First-principles data

We ran r²SCAN on a (100) slab of Rb2CuAuCl6 [I4/mmm, No. 139] (7.0 Å thick) and found that its ionization energy is 6.3 eV.
When a (001)-oriented film of Sr2SbBr (approx. thickness: 10 Å, orientation: {100} (parent cubic basis), substitution: P for outermost Sb) is calculated with WC, the ionization energy is 3.4 eV.
When a (001) slab of BeP2 [P2_1/c, No. 14] (3.4 Å thick) is calculated with rSCAN, the ionization energy is 5.7 eV.
We ran vdW-DF3-opt2 on a two-dimensional (2D) nanosheet of ZrPt2S6 [C2/m, No. 12] (layer number N = 1) and found that its ionization energy is 6.2 eV.
When a (110) slab of InTaO3 [C2/m, No. 12] (12.5 Å thick) is calculated with LDA, the ionization energy is 5.9 eV.
When a (010) slab of InAl2As3 [Cc, No. 9] (18.5 Å thick) is calculated with SOGGA, the ionization energy is 5.1 eV.
We ran PBEsol on a (010) slab of InSeO3F [P2_1/m, No. 11] (10.2 Å thick) and found that its ionization energy is 7.1 eV.
When a two-dimensional (2D) nanosheet of Ga2Te5 is calculated with HISS, the ionization energy is 5.5 eV.
When a (010) slab of Rb2AgTaS4 [Fddd, No. 70] (10.1 Å thick) is calculated with HSEsol, the ionization energy is 5.5 eV.
When a sheet of CaSb2F12 [C2] (2 layers) is calculated with HSEsol, the ionization energy is 12.5 eV.
We ran PBEsol on a (100) slab of K2CdCl4 [C2/m, No. 12] (11.5 Å thick) and found that its ionization energy is 6.1 eV.
We ran PBEsol on a (001) slab of CuPbAsO4 [P-1, No. 2] (15.0 Å thick) and found that its ionization energy is 6.5 eV.